Within DFT (PBEsol), a 3-atom Pd cluster on CH3-terminated Si(111), with one CH3 per top-layer Si atom (lowest-energy isomer identified, without surface reaction) (remark: the same calculation in r2SCAN+rVV10 missed its lab check; may include a change of the surface itself; an atom lies within the surface; includes the cost of raising sunken adatoms to the surface; includes a change of depth between the clusters; rests on an intact structure that is metastable against reacting with the surface) is found to have an energy to remove one atom from the cluster as an isolated adatom of -5.35 eV.
γ-InSe (R3m) with Ge on 2% of the In sites (3.4×10²⁰ cm⁻³) (bulk layered crystal, periodic array of neutral dopants, site beside 3 Se and 1 In (in its layer's upper half, along z), at the undoped r2SCAN+rVV10 lattice, site symmetry 3m, no spin-orbit coupling) was studied in TASK on r2SCAN+rVV10 geometries (remark: not checked against measurements), where its computed forbidden energy gap of the dopant-free host equals 1.510 eV.
An N atom (in C8H19N2OW; bonded to C and W) of the adsorbed product of the step O-W(NtBu)2(NMe2)* + H2O → O-W(NtBu)2(OH)* + HNMe2 (earlier: W(NtBu)2(NMe2)2 binds at O-H and loses NMe2 as HNMe2) on hydroxylated (-111) face of monoclinic-phase HfO2 bearing 2.3 terminal and 2.3 bridging OH groups per square nanometer (surface coverage 0.76 nm⁻²) was studied in HSE06 ΔSCF on r2SCAN+rVV10 geometries (remark: not checked against measurements; the product may have lower forms), where its core-level N 1s binding-energy shift (relative to N bonded to C and W in gaseous W(NtBu)2(NMe2)2) equals 0.63 eV.
Within RPBE//r2SCAN+rVV10, the removal of one surface atom as CH4(g) on (000-1) face of 4H-SiC with one H on each top C atom, after adsorbing 12.2 H atoms per nm² (0.98 nm² surface cell) (remark: not checked against measurements; a rebuilt layer, which a real surface needn't reach; an upper bound; on the hexagonally stacked one of this polytype's two terraces) is found to have a ΔE_removal at the most favorable site found, with any ligands drawn from the surface of 2.46 eV.
Within RPBE//rev-vdW-DF2, Ru(acac)3* → Ru(acac)2* + acac* on Zn-precovered Ru(0001) (15.7 Zn/nm²) (1.59 nm² cell, acac: acetylacetonate) (remark: DFT didn't follow the whole path; it binds differently on the clean surface; the clean surface's value is doubtful) is found to have an ETS(covered) − ETS(clean), both relative to the gas phase of 1.58 eV.
The reaction O-Ta(NMe2)4* + H2O → O-Ta(NMe2)3(OH)* + HNMe2 (co-reactant's ligand exchange; following O-H* + Ta(NMe2)5 → O-Ta(NMe2)4* + HNMe2; the grafted Ta is bonded to one O and one OH of the surface) on amorphous Ta2O5 with 4.7×10¹⁴ OH/cm² (1.27 nm² surface cell) was studied in HSE06-D3(BJ)//r2SCAN+rVV10 (remark: not checked against measurements; one patch of a glass that a learned potential made), where its adsorption energy before reaction, E(adsorbed) − E(separated) equals -0.10 eV, its E(separated products) − E(separated reactants) equals 0.03 eV, its best-site reaction energy including product desorption, from separated reactants to separated products (best of the sites found) equals -0.75 eV, its ΔE_rxn from the separated reactants to the adsorbed products, prior to desorption equals -0.82 eV and its desorption energy of the gaseous product equals 0.85 eV.
Within detailed balance with unit sticking on r2SCAN+rVV10//rev-vdW-DF2, EtCpH adsorbed on Al-terminated NiAl(100) (EtCpH: 1-ethylcyclopentadiene) (remark: the same calculation in rev-vdW-DF2 missed its lab check on binding energies) is found to have a base-10 logarithm of the desorption rate constant in s⁻¹ at 200 °C of -10.6, a base-10 logarithm of the desorption rate constant in s⁻¹ at 300 °C of -5.3 and a base-10 logarithm of the desorption rate constant in s⁻¹ at 400 °C of -1.7.
gaseous Y(OAc)3⁻ (doublet, anion of: tris(acetato)yttrium) was studied in ωB97X-D3(BJ) (remark: the ion is at best metastable), where its Hirshfeld charge on Y equals 0.25 e, its least positive Hirshfeld charge on one acetato ligand equals -0.43 e, its most positive Hirshfeld charge on one acetato ligand equals -0.40 e, its Hirshfeld spin on Y equals 0.86, its lowest Hirshfeld spin population on one acetato ligand equals 0.02 and its highest Hirshfeld spin population on one acetato ligand equals 0.06.
An O atom (bonded to 2 Ga and 1 Zn; 3.08 Å from the defect) at interstitial H (charge -1; as a hydroxyl; nearest metals Zn at 2.3 Å, Ga at 2.4 Å, Ga at 2.5 Å, Zn at 2.6 Å and Ga at 3.3 Å) in amorphous Ga-Zn oxide (Ga:Zn = 2:1) was studied in DFT (r2SCAN) (remark: such values missed their lab check; a learned potential made the glass; it may ionize in a larger cell; metals trap two of the electrons), where its ¹⁷O quadrupolar coupling constant C_Q equals 6.08 MHz and its electric field gradient asymmetry parameter equals 0.15.
Mg on B's site in zinc-blende BP [F-43m] (charge -1) was studied in PBEsol (partly with r2SCAN force constants) + T-matrix (remark: not checked against measurements), where its minimum resonant phonon-scattering frequency, sharp or broad, from the phase shifts δ(ω) equals 3.8 THz.
Within LAK on r2SCAN geometries, an O atom (bonded to 2 In and 1 Ga; 2.90 Å from the defect) at interstitial H (charge +1; as a hydroxyl; nearest metals Ga at 2.4 Å, In at 2.6 Å, In at 2.7 Å, In at 2.9 Å and In at 3.1 Å) in amorphous In-Ga oxide (In:Ga = 3:1) (remark: such values missed their lab check; a learned potential made the glass) is found to have a ¹⁷O quadrupolar coupling constant C_Q of 4.33 MHz.
Within B3LYP-D4/C-PCM, the third transition state in the aqueous oxidation of the Si-Si bond of SiF3-SiH3 (a cluster model of silicon) by HO2⁻ (3 further explicit waters, etchant at 1 mol/L, multistep oxidation; at this point: Si-O breaks) is found to have a Si-Si bond distance (bond to the leaving group) of 2.368 Å and an unsigned wavenumber of the imaginary mode of 53 cm^-1.